Simulation summary

When substitutional Au (Au_Ge) in Ge-I (at the measured lattice, charge -2, spin 1/2, about Cs symmetry, nucleus: Au with 4 Ge at 2.42 to 2.45 Å, part of the defect, 2.45 Å from the atom with the most spin) is calculated with PBEsol on HSE06 geometries (remark: not a gapped ground state in this method; sensitive to the k-mesh), the net spin on the atom (in its Voronoi cell) is 0.105 electrons.

We ran HSE06 hybrid DFT on a vacancy–Si defect pair (Vac_Ga–Si_Ga) in zinc-blende GaP (space group F-43m, no. 216) (charge -1, spin 1/2, about C1 symmetry, nucleus: Si with 4 P at 2.22 to 2.30 Å, part of the defect, 4.54 Å from the atom with the most spin) and found that its net spin on the atom (in its Voronoi cell) is 0.000 electrons.

When S on Si's site next to interstitial Ni in diamond cubic Si (space group Fd-3m) (charge +1, spin 1/2, about C1 symmetry, nucleus: Si with 1 S at 2.32 Å and 3 Si at 2.34 to 2.37 Å, 4.21 Å from the atom with the most spin) is calculated with r2SCAN on HSE06 geometries, the net spin on the atom (in its Voronoi cell) is 0.056 electrons.

When a Pt-on-Ga substitution (Pt_Ga) in alpha-GaN (charge +2, spin 1/2, about Cs symmetry, nucleus: Pt with 4 N at 1.96 to 1.98 Å, part of the defect and with the most spin) is calculated with PBEsol on HSE06 geometries, the net spin on the atom (in its Voronoi cell) is 0.378 electrons.

We ran HSE06 hybrid DFT on Nb on Hf's site next to Sn on Hf's site in monoclinic HfO2 (space group P21/c) (charge -2, spin 1/2, about C1 symmetry, nucleus: Hf with 7 O at 2.05 to 2.23 Å, 3.39 Å from the atom with the most spin) and found that its net spin on the atom (in its Voronoi cell) is 0.005 electrons and its net d spin on the atom (in its PAW sphere) is 0.005 electrons.

We ran HSE06 hybrid DFT on an O–W defect pair (O_i–W_Hf) in HfO4Zr (space group Pc, no. 7) (polar orthorhombic phase, Hf and Zr in alternate (001) planes, charge +1, spin 1/2, about C1 symmetry, nucleus: Hf with 7 O at 2.02 to 2.25 Å, 3.14 Å from the atom with the most spin) (remark: this charge is never the stable one) and found that its net spin on the atom (in its Voronoi cell) is -0.004 electrons and its net d spin on the atom (in its PAW sphere) is -0.004 electrons.

We ran PBEsol on HSE06 geometries on a S–Be defect pair (S_C–Be_Si) in 4H-CSi (4H polytype, charge +1, spin 1/2, on the hexagonal site of Si and the quasi-cubic site of C, about C1 symmetry, nucleus: Si with 4 C at 1.87 to 1.89 Å, 1.87 Å from the atom with the most spin, the higher in isotropic coupling's size of 2 such) and found that its net spin on the atom (in its Voronoi cell) is 0.006 electrons.

We ran PBEsol on HSE06 geometries on an In–Al defect pair (In_Sn–Al_Sn) in rutile O2Sn (charge -1, spin 1/2, about Cs symmetry, nucleus: Sn with 6 O at 2.05 to 2.07 Å, 4.83 Å from the atom with the most spin) and found that its net spin on the atom (in its Voronoi cell) is -0.001 electrons.

When a S–O defect pair (S_P–O_P) in ZB InP (charge +1, spin 1/2, about Cs symmetry, nucleus: In with 4 P at 2.55 to 2.58 Å, 7.05 Å from the atom with the most spin, mean of 2 alike) is calculated with HSE06 hybrid DFT (remark: this charge is never the stable one), the net spin on the atom (in its Voronoi cell) is 0.007 electrons, the net s spin on the atom (in its PAW sphere) is 0.003 electrons, the net p spin on the atom (in its PAW sphere) is 0.004 electrons and the net d spin on the atom (in its PAW sphere) is 0.001 electrons.

When a H–vacancy defect pair (H_i–Vac_Y) in cubic O3Y2 (space group Ia-3, no. 206) (charge -1, spin 1/2, on the Y site with 6 O at a mean 2.28 Å, about C1 symmetry, nucleus: Y with 6 O at 2.21 to 2.35 Å, 2.34 Å from the atom with the most spin) is calculated with PBEsol on HSE06 geometries (remark: this charge is never the stable one), the net spin on the atom (in its Voronoi cell) is -0.008 electrons.

We ran HSE06 hybrid DFT on Hf on Al's site next to a vacancy of Al in α-Al2O3 (space group R-3c) (charge -3, spin 1/2, about C1 symmetry, nucleus: Al with 6 O at 1.86 to 1.95 Å, part of the defect, 3.58 Å from the atom with the most spin) and found that its net spin on the atom (in its Voronoi cell) is 0.001 electrons and its net s spin on the atom (in its PAW sphere) is 0.001 electrons.

We ran HSE06 hybrid DFT on an O–B defect pair (O_N–B_Si) in N2OSi2 (space group Cmc2_1, no. 36) (charge -1, spin 1/2, about C1 symmetry, nucleus: Si with 1 O at 1.61 Å and 3 N at 1.73 to 1.74 Å, 2.74 Å from the atom with the most spin) (remark: this charge is never the stable one) and found that its net spin on the atom (in its Voronoi cell) is 0.004 electrons, its net s spin on the atom (in its PAW sphere) is 0.002 electrons and its net p spin on the atom (in its PAW sphere) is 0.001 electrons.

We ran PBEsol on HSE06 geometries on an Y-on-Hf substitution (Y_Hf) in HfO4Si (space group I4_1/amd, no. 141) (charge 0, spin 1/2, about C1 symmetry, nucleus: Si with 4 O at 1.61 to 1.66 Å, 2.91 Å from the atom with the most spin) (remark: the defect's images may have set the spin's place) and found that its net spin on the atom (in its Voronoi cell) is -0.002 electrons.

When a Sc–Nb defect pair (Sc_Zr–Nb_Zr) in monoclinic O2Zr (space group P2_1/c, no. 14) (charge -1, spin 1/2, about C1 symmetry, nucleus: Nb with 7 O at 1.96 to 2.31 Å, part of the defect and with the most spin) is calculated with PBEsol on HSE06 geometries, the net spin on the atom (in its Voronoi cell) is 0.648 electrons.

When a vacancy–Si defect pair (Vac_N–Si_Al) in w-AlN (charge -1, spin 1/2, about Cs symmetry, nucleus: Al with 3 N at 1.93 to 1.95 Å, 2.71 Å from the atom with the most spin, mean of 2 alike) is calculated with DD-PBE0 on HSE06 geometries, the net spin on the atom (in its Voronoi cell) is 0.172 electrons.

We ran r2SCAN on HSE06 geometries on a vacancy–Ga defect pair (Vac_Si–Ga_Si) in zinc-blende GeSi (an ordered alloy, charge 0, spin 1/2, about C1 symmetry, nucleus: Si with 4 Ge at 2.39 to 2.41 Å, 2.4 Å from the atom with the most spin) and found that its net spin on the atom (in its Voronoi cell) is 0.040 electrons.

When a Ti–Si defect pair (Ti_Si–Si_N) in β-N4Si3 (charge +3, spin 1, on the N site with 3 Si at a mean 1.74 Å, about Cs symmetry, nucleus: Si with 4 N at 1.72 to 1.78 Å, 3.99 Å from the atom with the most spin, mean of 2 alike) is calculated with HSE06 hybrid DFT, the net spin on the atom (in its Voronoi cell) is 0.004 electrons, the net s spin on the atom (in its PAW sphere) is 0.001 electrons and the net p spin on the atom (in its PAW sphere) is 0.002 electrons.

We ran r2SCAN on HSE06 geometries on a Se–N defect pair (Se_As–N_As) in zinc-blende AsGa (charge 0, spin 1/2, about Cs symmetry, nucleus: Ga with 4 As at 2.45 to 2.47 Å, 7.61 Å from the atom with the most spin, mean of 2 alike) (remark: this charge is never the stable one; the cell is far too small for this state) and found that its net spin on the atom (in its Voronoi cell) is 0.016 electrons.